First-principles data

formula & symmetry & case & method & remark & result \\
\hline
amorphous oxide with a metal composition of In:Ga:Zn = 4:2:3 & - & O atom (bonded to 1 Ga and 2 Zn; 2.89 Å from the defect) at an O vacancy (charge 0; the missing O was bonded to 2 In and 1 Zn; nearest metals In at 1.8 Å, Zn at 2.0 Å, In at 2.1 Å, In at 3.5 Å and Ga at 3.5 Å) & HSE06 on r2SCAN geometries & such values missed their lab check; a learned potential made the glass; the sign means little, as η is near 1 & nuclear quadrupole coupling constant C_Q of ¹⁷O 4.12 MHz \\
bixbyite In2O3 & Ia-3 & Ga on In's site next to N on O's site, charge +2, spin 1/2, on the In site with 6 O at a mean 2.19 Å, about C1 symmetry, nucleus: In with 6 O at 2.10 to 2.26 Å, 3.15 Å from the atom with the most spin & DFT-HSE06 & - & C$_Q$(¹¹⁵In) 193 MHz; η$_Q$ 0.42; site spin magnetisation (Voronoi-cell integration) 0.006 electrons; N$_s$↑ − N$_s$↓ in the atom's PAW sphere 0.002 electrons; p contribution to the site's PAW-sphere spin magnetisation 0.003 electrons; d-orbital spin population in the atom's PAW sphere 0.002 electrons \\
gaseous AlMe2(NC4H8) & - & name: dimethyl(pyrrolidino)aluminium & G0W0@ωB97X-D3(BJ)//ωB97X-D3(BJ) & not checked against measurements & binding energy of occupied level 14 counted down from the HOMO, degenerate levels counted once 19.0 eV; binding energy of occupied level 15 counted down from the HOMO, degenerate levels counted once 19.1 eV; binding energy of occupied level 16 counted down from the HOMO, degenerate levels counted once 21.7 eV; binding energy of occupied level 17 counted down from the HOMO, degenerate levels counted once 23.0 eV; binding energy of occupied level 18 counted down from the HOMO, degenerate levels counted once 23.6 eV; binding energy of occupied level 19 counted down from the HOMO, degenerate levels counted once 27.6 eV \\
surface step Ir(hfac)* → Ir* + hfac* on Ir(100) & - & hfac: hexafluoroacetylacetonate & r2SCAN+rVV10//rev-vdW-DF2 & the same calculation in rev-vdW-DF2 missed its lab check; an earlier saddle may be higher; no saddle was found on the path & energy barrier of the proposed pathway from the adsorbed reactant 0.86 eV \\
monoclinic HfO$_2$ & No. 14 & C–Sn complex (C$_{\mathrm{O}}$–Sn$_{\mathrm{Hf}}$), on the O site with 4 Hf neighbours at a mean 2.20 Å, net spin 1 μB at charge -1 and 0 μB at charge -2 & DD-r2SCAN & one charge is never the lowest (negative U); such barriers missed their lab check, and real ones can be far lower & classical electron capture barrier at charge -1 from the configuration coordinate diagram 1.01 eV; Marcus barrier for electron capture in charge state -1 0.99 eV \\
bare diamond(100) with symmetric dimers (2×1) & - & etch step CHF3(g) → CF2 (near the surface, with no covalent bond to it) + F (on 1 C) + H (on 1 C) (CHF3 breaking its C-F bond), 1.01 nm² cell & r2SCAN+rVV10 & its k-points omit Γ, so the gap may be too wide; r2SCAN+rVV10's magnetism here may be an artefact & vacuum-aligned HOMO level of the starting slab -5.95 eV; LUMO level of the slab before the etch step (E$_{vac}$ = 0) -4.12 eV \\
HF$_2$⁻-mediated Si–O bond scission in the SiO$_2$ model cluster Si(OSiH$_3$)F$_2$-OSiH$_3$ in water & - & 2 further explicit waters, etchant at 1 mol/L, associative path & PBE0-D3(BJ)/SMD//B3LYP-D4 & this method missed its lab check; the change with temperature is unreliable & base-10 logarithm of the per-bond Eyring rate in s⁻¹ at 80 °C and an etchant concentration of 1 mol L⁻¹ 5.2 \\
Cu & No. 225 & interstitial C paired with Ni substituting for Cu, 108-site supercell, 1.78 Å apart, sharing 4 host neighbours, C beside 5 Cu & DFT-r2SCAN & - & relaxation volume difference ΔΩ$_{rel}$ (pair minus sum of isolated defects) -0.2 Å3; greatest distance moved by a host atom 0.13 Å; partial charge on nickel from Bader analysis 0.10 e; minimum Ni-Cu distance 2.48 Å; displacement of Ni from the ideal lattice site 0.09 Å; partial charge on carbon from Bader analysis -0.90 e \\
clean α-Al$_2$O$_3$(0001) & - & C atom (bonded to 3 H and C; C-C 1.52 Å; one of 8 alike) of intact adsorbed Ta(NtBu)(NEt2)3, coverage 0.73 per nm² & r2SCAN on r2SCAN+rVV10 geometries & partly dissociated, with a bond stretched by over 18% & ground-state q$_{Bader}$(C) -0.01 e; Q$_{Bader}$ of C (final state, incl. core-hole charge) -1.09 e; Bader electrons gained by the adsorbate upon core-hole creation (overestimates the charge transfer) 0.12; max–min spread in initial-state C 1s chemical shifts among like atoms 0.75 eV \\
near-interface interstitial O atom in the Al$_2$SiO$_5$-on-GaN(0001) stack & - & 0.0 Å into the amorphous Al2SiO5 from interface 2, the N face, (000-1), of GaN against Al2SiO5, bonded to 1 Al + 3 Ga at charge +2, bonded to 1 Ga + 2 Si at charge -2 & DFT-r2SCAN & one site in one model; the same calculation in HSE06 missed its lab check & effective correlation energy U_eff at charge state -1 -0.33 eV \\
SiHI$_2$ on nickel-terminated δ-Ni$_2$Si(100) (axes b < a < c) with a pre-existing CH$_2$CHCH$_2$ coverage of 2.9 per nm² & - & 1.05 nm² cell & r2SCAN+rVV10//rev-vdW-DF2 & the same calculation in rev-vdW-DF2 missed its lab check on clean surfaces; the layer rearranges into a higher form than its reference, and a lower one may exist; an adsorbed state may be short-lived & weakening of adsorption relative to the clean surface (positive if weaker) 1.13 eV \\
amorphous oxide with a metal composition of In:Ga:Zn = 1:4:1 & - & Zn atom (bonded to 4 O; 3.91 Å from the defect) at an O vacancy holding two H (charge +2; as one H on metal and a hydroxyl; the missing O was bonded to 1 In, 1 Ga and 2 Zn; nearest metals Zn at 1.9 Å, Zn at 2.0 Å, Ga at 2.2 Å, In at 2.4 Å and Ga at 3.5 Å) & DFT-r2SCAN & not checked against measurements; a learned potential made the glass; the structure isn't a minimum in HSE06; without the cell's charged background, about 0.2 eV higher per unit of positive charge; with the core hole its sign may differ & Zn 1s binding energy shift without final-state effects, relative to the Zn average in the defect-free film 0.37 eV; Zn 1s binding energy shift without final-state effects, relative to the same atom in the absence of the defect 0.09 eV \\
gas-phase WO$_2$Cl$_2$ + (CH$_3$)$_3$CNH$_2$ ⟶ WO$_2$((CH$_3$)$_3$CNH)Cl + HCl & - & - & transition-state theory with Eckart tunneling on PW6B95-D3(BJ)//ωB97X-D3(BJ) & the same calculation in ωB97M-V missed its lab check on rates & log₁₀ of the second-order rate constant (cm³ molecule⁻¹ s⁻¹) in the infinite-pressure limit at 100 °C -20.4; log₁₀ of the second-order rate constant (cm³ molecule⁻¹ s⁻¹) in the infinite-pressure limit at 200 °C -19.4; log₁₀ of the second-order rate constant (cm³ molecule⁻¹ s⁻¹) in the infinite-pressure limit at 300 °C -18.7; log₁₀ of the second-order rate constant (cm³ molecule⁻¹ s⁻¹) in the infinite-pressure limit at 400 °C -18.2 \\
zincblende ZnS(110) surface with one H$_2$S adsorbed per surface Zn atom and 1/3 of the molecules dissociated to SH + H & - & band of the bend of SH bonded to three Zn (the lower in wavenumber of 2 such; one mode per cell) at the reacting site before the step S-H* + HfCl4 → S-HfCl3* + HCl, 1.2 nm² cell & rev-vdW-DF2 & not checked against measurements & infrared intensity per cell for polarization perpendicular to the surface 1.1 km/mol \\
amorphous ZrO$_2$ film on amorphous Al$_2$O$_3$ & - & Al atom (bonded to 4 O at 1.74 to 1.83 Å; 2.9 Å from the defect's centre; 1.7 Å into the amorphous Al2O3 from the interface) at an O vacancy (charge +2; 0.9 Å into the amorphous Al2O3 from the interface) in a stack & PBEsol ΔSCF on HSE06 geometries & atoms' shifts narrowly missed their lab check; one small model of the interface; includes a wider rearrangement of the stack; atoms move off their sites; the frozen core made Al's shifts 12% off in test molecules & aluminum 2p binding energy minus its average over the interior of the amorphous Al$_2$O$_3$ lacking the defect 0.52 eV; Al 2p binding energy shift due to initial-state effects, relative to the line averaged over the interior of the amorphous Al$_2$O$_3$ before the defect is introduced 0.68 eV; screening contribution to the Al 2p binding-energy shift with respect to the average inside the a-Al$_2$O$_3$ without the defect -0.16 eV \\
N2 O1 Si2 & - & lattice N atom given an initial recoil energy, sinoite structure, axes c < b < a, bonded to 3 Si, 200-atom cell at 0 K, kicked about 3° off the line of one of its bonds, towards that neighbour, 3° from pointing at a bonded neighbour, 167° from the c axis, on a line that passes 0.1 Å from the Si atom 1.7 Å ahead, one trajectory after a recoil of 74 eV & DFT-r2SCAN & not checked against measurements & E$_{stored}$ (relaxed defect configuration) 9.47 eV \\
α-cristobalite SiO$_2$(101) surface with 4.9 single silanol groups per nm² & - & band of the symmetric C-H stretch of CH3 bonded to Al (3 modes per cell) at the reacting site after the step O-SiMe3* + [AlMe2(OiPr)]2 → O-Al2Me3(OiPr)2* + SiMe4 (earlier: SiMe3(NMe2) binds at O-H and loses NMe2 as HNMe2), 1.6 nm² cell & DFT-PBEsol & the product may have lower forms & mean bond distance of the stretching bonds 1.106 Å \\
a-InGaZnO$_4$ at a low density of 5.53 g/cm³ & - & O vacancy holding one H (charge 0; as H on metal; the missing O was bonded to 1 Ga and 2 Zn; nearest metals Zn at 1.6 Å, Zn at 1.8 Å, Ga at 2.2 Å, Zn at 3.3 Å and Ga at 3.3 Å) & DFT-r2SCAN & not checked against measurements; a learned potential made the glass; this form is never the stable one in HSE06 & second-moment width √M$_2$ of the full In, Ga and H ESR hyperfine envelope 129.3 mT; RMS field spread σ$_B$ of the whole In, Ga and H EPR hyperfine pattern about its center of gravity (largest single-nucleus contribution excluded) 7.2 mT; spin PR (fraction of the ~170-atom supercell) 0.026 \\
a-InGaO (In:Ga = 1:2) & - & O atom (bonded to 1 In and 2 Ga; 3.99 Å from the defect) (the lower in coupling of 2 such) at an O vacancy holding two H (charge 0; as two H on metals; the missing O was bonded to 3 Ga; nearest metals Ga at 1.9 Å, Ga at 2.3 Å, Ga at 2.4 Å, Ga at 2.9 Å and Ga at 3.0 Å) & DFT-r2SCAN & such values missed their lab check; a learned potential made the glass & nuclear quadrupole coupling constant C_Q of ¹⁷O 5.08 MHz; asymmetry parameter η of the electric field gradient tensor 0.72 \\
H interstitial in an amorphous In-Y mixed oxide (In:Y = 5:1 by moles of metal) & - & mean over sites, Fermi level at the conduction band minimum, against ½H2 & DFT-r2SCAN & a learned potential made the glass; not checked against measurements & defect formation energy, q = +1 -0.82 eV; formation energy in charge state -1 (hydride configurations only for charge -1) 1.20 eV \\
4H-SiC & P63mc & F on C's site next to Mg on Si's site, 4H polytype, charge -1, Cs symmetry, atom: the defect's F, with 1 Si and 1 Mg as neighbours & DFT-r2SCAN & - & angle at the fluorine atom between its bonds to Si and Mg 148 degrees \\
gas-phase dissociative electron attachment e⁻ + Y(NMe2)3 → Y(NMe2)2⁻ + NMe2 & - & - & B2GP-PLYP-D3(BJ)//ωB97X-D3(BJ) & not checked against measurements & thermochemical threshold E$_{th}$(0 K) 2.85 eV \\
reaction HfCp2(NH)Cl* → HfCp2(NH)* + Cl* on Hf/N-terminated HfN(100) & - & - & RPBE//rev-vdW-DF2 & this method puts whole depositions too far uphill; an adsorbate's ring lies on the surface, and has nearly left its metal & surface reaction energy ΔE, each adsorbate in its own cell -0.46 eV \\
fluorinated ($\bar{1}$11) surface of monoclinic ZrO$_2$ with 18.0 F atoms per nm² & - & reaction Zr* + 4 F* + 3 HCOOH(g) → Zr vacancy + ZrF(HCOO)3(g) + 3 HF(g) at a top Zr atom (originally bonded to 6 F; already out on the surface, 6.4 Å from its lattice site), in a rebuilt form of the surface, 1.33 nm² cell & HSE06-D3(BJ)//r2SCAN+rVV10 & r2SCAN+rVV10 missed its lab check on which materials etch; the surface has many rebuilt forms, and lower ones may exist; the surface is metastable, as it has a lower form & net reaction energy per atom removed 3.06 eV \\